Calculated properties

Formula & Space group & Method & Total magnetic moment per atom [μB/atom] \\
\hline
γ-brass Co$_{2}$Zn$_{11}$ & - & r²SCAN & 0.11 \\
BaLa$_{2}$O$_{2}$ & I4/mmm & r²SCAN+rVV10 & 0.00 \\
NbSiO4 & I41/amd & r²SCAN & 0.00 \\
AgPtAsO$_{6}$ & P$\bar{3}$1c & r²SCAN & 0.00 \\